According to derived from HSE06 and from an estimate of the branch point (r2SCAN+rVV10), Sr3Cd2Sb2F4 [I4/mmm] has a shifted BPE referenced to the top of the valence band of -0.63 eV.

According to derived from HSE06 and from an estimate of the branch point (r2SCAN+rVV10), Sr2Cd2SbAsF2 [P4mm] has a shifted BPE referenced to the top of the valence band of -0.25 eV.

According to derived from HSE06 and from an estimate of the branch point (r2SCAN+rVV10), In2ClF [Pmc2_1] has a shifted BPE referenced to the top of the valence band of -0.09 eV.